the 4H-Ge (0001) surface (H-terminated 6.7 Å slab) was studied in GGA-PBE, where its E_vac − E_CBM equals 4.04 eV.

Within DFT-LDA, the wurtzite GaP (11-20) surface (space group P63mc, no. 186) (thickness t = 7.7 Å) is found to have an E_vac − E_CBM of 4.10 eV. In experiments on GaP (F-43m), the electron affinity is 4 eV (300 K).